interstitially incorporated Zn in amorphous Al$_{2}$O$_{3}$, charge 0, mean over cells' lowest sites by r2SCAN (remark: a learned potential made the glass) -> Bader charge of Zn 0.11 e, net spin moment 0 μB
a-InGaZnO (In:Ga:Zn = 3:1:1), defect-free by HSE06 on r2SCAN geometries (remark: such values missed their lab check; a learned potential made the glass) -> mean size of the quadrupole coupling C_Q of ¹⁷O (mean over 4 quenched samples) 3.43 MHz, mean size of the quadrupole coupling C_Q of ¹⁷O (lowest of 4 quenched samples) 3.22 MHz, mean size of the quadrupole coupling C_Q of ¹⁷O (highest of 4 quenched samples) 3.65 MHz, scatter (1σ) of the mean size of the quadrupole coupling C_Q of ¹⁷O (over 4 quenched samples) 0.18 MHz, mean size of the quadrupole coupling C_Q of ⁶⁷Zn (mean over 4 quenched samples) 22.3 MHz, mean size of the quadrupole coupling C_Q of ⁶⁷Zn (lowest of 4 quenched samples) 19.9 MHz
amorphous InGaZnO4 of low density (5.53 g/cm³), O atom (bonded to 2 In and 1 Ga; 2.54 Å from the defect) at an O vacancy holding one H (charge +1; as H on metal; the missing O was bonded to 1 In, 1 Ga and 1 Zn; nearest metals Ga at 1.7 Å, Zn at 2.0 Å, In at 2.3 Å, Ga at 2.8 Å and Ga at 3.3 Å) by r2SCAN (remark: such values missed their lab check; a learned potential made the glass; includes a lasting rearrangement of the glass) -> quadrupole coupling C_Q of ¹⁷O 5.89 MHz, field-gradient asymmetry η 0.27
layer of (001)-oriented m-HfO$_{2}$ with an amorphous SiO$_{2}$ underlayer, Si atom (bonded to 3 O at 1.58 to 1.65 Å and 1 Si at 2.30 Å; 1.6 Å from the defect's centre; 2.1 Å into the amorphous SiO2 from the interface) at an O vacancy (charge 0; 3.5 Å into the amorphous SiO2 from the interface) in a stack by r2SCAN ΔSCF on HSE06 geometries (remark: atoms' shifts narrowly missed their lab check; one small model of the interface; the frozen core made Si's shifts 12% too large in test molecules) -> core-level Si 2p binding-energy shift (relative to the mean line inside the amorphous SiO2 without the defect) -1.56 eV
amorphous In-Ga-Zn oxide (In:Ga:Zn = 4:2:3), In atom (neighbours O at 2.06, 2.08, 2.17, 2.19 and 2.24 Å; nearest metal In at 3.09 Å; 2.48 Å from the defect) at interstitial H (charge 0; as H on metal; nearest metals In at 2.0 Å, In at 2.2 Å, Ga at 2.3 Å, In at 2.5 Å and In at 3.3 Å) by LAK on r2SCAN geometries (remark: a learned potential made the glass; this form is never the stable one in HSE06) -> net s spin on the atom (in its PAW sphere) -0.002 electrons, net p spin on the atom (in its PAW sphere) -0.003 electrons, net d spin on the atom (in its PAW sphere) 0.000 electrons
an isolated pair of neutral Mo and Ta atoms, lowest electronic state found, head-on collision, by centre-of-mass energy by scalar-relativistic PBE0 (remark: not checked against measurements) -> distance of closest approach (at 300 eV) 0.932 Å, distance of closest approach (at 1000 eV) 0.705 Å, distance of closest approach (at 3000 eV) 0.521 Å
reaction Rh(C2H4)2(Cp)* → Rh(cyclo[CCHCHCHCH])(C2H4)2* + H* on Rh(111) precovered with 5.7 NH per nm², 1.57 nm² cell by rev-vdW-DF2 -> C-H distance in the transition state (breaking bond) 1.52 Å, magnitude of the transition state's imaginary frequency (rigid slab) 686 cm-1, net Bader charge on the adsorbate in the transition state -0.12 e, zero-point correction to the forward barrier -0.20 eV
gaseous NbF5(C2H4)⁻, doublet, anion of: (ethylene)pentafluoroniobium by ωB97X-D3(BJ) -> zero-point energy 1.742 eV